First-principles data

Within r²SCAN+rVV10, cubic HgPtSe (mercury platinum selenide) (F-43m, No. 216) is found to have an enthalpy of formation of 0.11 eV atom⁻¹.
cubic LiMgCuSn intermetallic (F-43m, No. 216) (temperature: 300) was studied in Boltzmann equation in PET-MAD, on a structure that the potential relaxed and DFT didn't, where its off-diagonal fraction κOD/κL at 300 K (phonon Boltzmann transport, MLFF) equals 6.10 %, its τ_4ph⁻¹/τ_tot⁻¹ for heat-carrying phonons at T = 300 K (machine-learned potential, Boltzmann equation) equals 13.2 %, its phonon mean free path at 50% cumulative lattice thermal conductivity at 300 K (BTE, machine-learning potential) equals 8.7 nm, its lattice thermal conductivity along the a axis at 300 K from the Boltzmann transport equation with a machine learning interatomic potential equals 3.45 W m-1 K-1, its lattice contribution to the thermal conductivity along b at 300 K (Boltzmann transport, ML interatomic potential) equals 3.45 W m-1 K-1 and its lattice thermal conductivity along the c axis at 300 K (BTE, MLIP) equals 3.45 W m-1 K-1.
orthorhombic VO (vanadium oxide) (Pmmn, No. 59) (temperature: 300, mass of: V, mass: 24.3) was studied in Boltzmann equation in the hybrid HSE06, with V's mass set to 24.3, where its phonon ⟨Γ/ω⟩ at 300 K (HSE06, BTE, modified mass for one element) equals 0.40 %, its relative coherence contribution to the lattice thermal conductivity at 300 K (BTE, HSE06, mass of one element modified) equals 0.00 %, its proportion of heat-carrying phonon scattering due to 4-phonon interactions at 300 K (Peierls-Boltzmann equation, HSE06 hybrid functional, one element assigned a different mass) equals 10.0 % and its Λ50% of κL accumulation (300 K, BTE, HSE06, one element's mass changed) equals 44.9 nm.
Within r²SCAN+rVV10, orthorhombic NiWLi2Na4As4 (I222, No. 23) is found to have a mean atomic volume of 19.3 Å³/atom.
claudetite (As2O3) (temperature: 300) was studied in r²SCAN+rVV10, where its largest principal value of the lattice thermal conductivity tensor at 300 K from r²SCAN with van der Waals interactions equals 3.6 W m-1 K-1, its average LTC at 300 K excluding isotope scattering, from r2SCAN Boltzmann transport calculations equals 2.13 W m-1 K-1, its 4ph scattering rate Γ_4ph normalised by the total rate for heat-carrying modes at 300 K (BTE with r2SCAN force constants) equals 23.0 %, its phonon mean-free-path at a normalised accumulated thermal conductivity of 0.5 at 300 K (Peierls–Boltzmann equation, r²SCAN) equals 14.0 nm, its κ_lat along the a axis at 300 K from the phonon Boltzmann equation in r2SCAN equals 1.67 W m-1 K-1 and its component of the lattice thermal conductivity tensor along b at 300 K (DFT-r2SCAN, BTE) equals 1.14 W m-1 K-1.
Within DFT (r2SCAN), rhombohedral Li5Tl2 intermetallic (R-3m, No. 166) is found to have a spectral width of the hyperbolic region of 0.00 eV, a CIELAB chroma of 25, a lightness in CIE L*a*b* colour space of 81, a redness (a*) of 3, a CIELAB yellow-blue coordinate b* of 25 and a plasma energy (minimum over polarisation directions) of 5.86 eV.
The (11-20) facet of hexagonal V2MoN3 (vanadium molybdenum nitride) (P-62m, No. 189) was studied in DFT (r2SCAN), where its surface energy σ equals 2.76 J/m^2.
Within DFT (r2SCAN), monoclinic YC7 (yttrium carbide) (C2/m, No. 12) (spin-orbit: if heavy) is found to have an electrical resistivity due to phonon scattering at 300 K in the direction of highest conductivity (r²SCAN plus any spin-orbit coupling correction) of 12.46 μΩ cm, a maximum-to-minimum directional resistivity ratio from r2SCAN with any spin-orbit coupling correction of 4.83, an electrical resistivity due to phonon scattering at 77 K in the Ziman approximation, using r2SCAN with any correction for spin-orbit interaction of 2.84 μΩ cm, a d ln ρe-ph/dT at T = 300 K (r2SCAN, SOC-corrected where applicable) of 0.428 % per K, an electron Drude lifetime τD at T = 300 K from r2SCAN, with spin–orbit correction if any of 13.1 fs and a Drude plasma frequency calculated with r2SCAN of 4.40 eV.